compound & case & method & remark & result \\
\hline
perovskite BaZrO3 with 2 Al for Zr and 1 O vacancy in 8 formula units & lowest arrangement found, stress-free, space group Amm2 & r²SCAN+rVV10 & not checked against measurements; its symmetry isn't settled & Zr-site ECoN 5.9; Δr_max(Zr) from the ideal site 0.01 Å; mean aluminum–ligand distance 1.908 Å; minimum bond length around Al 1.802 Å; Al-site ECoN 4.8; Δr_max(Al) from the ideal site 0.29 Å \\
perovskite-type BaZrO3 with 1 Ba atom and 1 O atom removed from a cell of 8 formula units & lowest-energy ordering among those sampled, stress-free cell, SG Amm2 & r²SCAN+rVV10 & not checked against measurements & Zr-site ECoN 5.7; Δr_max(Zr) from the ideal site 0.15 Å; Δr_max(O) from the ideal site 0.30 Å \\
antipolar orthorhombic (Pbca) ZrO2 with Se on 1.56% of the anion sites & supercell of Zr32O63Se, σij = 0 for all components & r²SCAN+rVV10 & - & effective coordination of Zr atoms 6.7; mean Zr bond length 2.155 Å; effective coordination of O atoms 3.4; mean O bond length 2.151 Å; effective coordination of Se atoms 3.6; mean Se bond length 2.548 Å \\